Calculated properties

When an N atom (in C4H12N2Si; bonded to 2 C and Si; N-C 1.38 to 1.45 Å, N-Si 1.75 Å) of the adsorbed product of the step N-SiH(NMe2)2* + H → N-SiH(NMe2)(NMeCH2)* + H2 (earlier: SiH(NMe2)3 binds at N-H and loses NMe2 as HNMe2) on (0001)-oriented β-Si3N4 with surface concentrations of 6.0 × 10¹⁴ NH2/cm² and 6.0 × 10¹⁴ NH/cm² (coverage = 0.67/nm2) is calculated with r²SCAN+rVV10 (remark: the product may have lower forms), the height z (z = 0 at the top heavy atom of the adsorbate-free surface) is 2.4 Å. When an F atom (bonded to Ti of the surface; F-surface Ti 1.81 Å) of reacted NF3 (split into NO (with O from the slab, with no bond to the surface) and 3 × F (on Ti)) on pristine anatase TiO2(101) (coverage = 0.86/nm2) is calculated with r²SCAN+rVV10 (remark: other products may be lower), the height z (z = 0 at the top heavy atom of the adsorbate-free surface) is 1.2 Å. When an F atom (bonded to S; F-S 1.57 Å; one of 2 alike) of intact adsorbed SF4 on a-HfO2 functionalized with OH at 6.7 groups/nm² (coverage = 0.84/nm2) is calculated with r²SCAN+rVV10 (remark: one small patch, and a learned potential made the glass), the height z (z = 0 at the top heavy atom of the adsorbate-free surface) is 0.2 Å. We ran r²SCAN+rVV10 on an N atom (bonded to 2 C and Si, and to Al of the surface; N-C 1.50 Å, N-Si 1.82 Å, N-surface Al 2.10 Å) of intact adsorbed SiMe2(NMe2)2 on non-crystalline Al2O3 carrying 7.2 fluorine atoms per nm² of surface (coverage = 0.90/nm2) (remark: one small patch, and a learned potential made the glass; the surface is metastable, as it has a lower form) and found that its height z (z = 0 at the top heavy atom of the adsorbate-free surface) is 0.4 Å.